r2SCAN gives hcp-Ru STGB (10-12)[1-210] with W solute (replacing ruthenium 1.3 Å from the grain-boundary plane, one solute atom for every 0.69 nm²) (remark: this method missed its lab check) an energy change on moving the solute from a substitutional site in bulk Ru to the segregation site of -0.14 eV.